Simulation summary

Task: estimate the r²SCAN result for Sn$_{2}$CdS$_{2}$Se (#156).
Answer: calculated band gap 0.2 eV

Task: estimate the r²SCAN result for Ba3NiO4 (R-3c) (-1.2% uniaxial strain along [11-20]).
Answer: lattice constant a 7.828 Å, lattice constant c 16.74 Å, density 6.045 g/cm³, mean distance to the nearest neighbour 2.259 Å, shortest distance from Ni to its first shell of neighbours 1.810 Å and longest distance from Ni to its first shell of neighbours 1.816 Å

Task: estimate the optB88-vdW result for 3R-TaS2 (R3m) (-3% uniaxial strain along [0001], other dimensions held).
Answer: lowest optical phonon at the zone centre (negative if imaginary) 226.2 cm⁻¹

Task: estimate the GGA-PBEsol result for Ga$_{7}$PBi$_{6}$ (#119).
Answer: energy of formation 0.0 eV per atom